Computed values

At the mBJ level, Sn3SiO8 (space group R-3) (+1% [11-20] uniaxial strain) shows a mean electron mass of 0.25 m_e.

According to SevenNet-l3i5+D3(BJ) (machine-learned potential), Ti2CaSrO6 (space group P4/mmm) has a volume of 11.8 Å³/atom.

According to LAK, InBTeF4 (space group F-43m) (remark: doubtful) has a density of states within about 0.2 eV of the Fermi level of 0.049 states/eV per atom.

According to rev-vdW-DF2, Mo3WS8 (space group P-6m2) has a mean electron mass of 0.62 m_e.